freestanding (111)-oriented ZrO2 thin film 5 cation layers thick, cut from the ferroelectric orthorhombic Pca2_1 phase, polar c axis, 1×2 supercell, 1 OH⁻ adsorbed on the positive surface and as many H⁺ on the negative surface per 92 Å² cell by one-shot HSE06 on r2SCAN+rVV10 orbitals and geometries (remark: not checked against measurements; sensitive to the arrangement of H; the k-mesh can miss a band edge) => electron affinity E_vac − EC (bulk EC, surface with positive bound polarization charge) 1.70 eV, electron affinity E_vac − EC (bulk EC, surface with negative bound polarization charge) 2.44 eV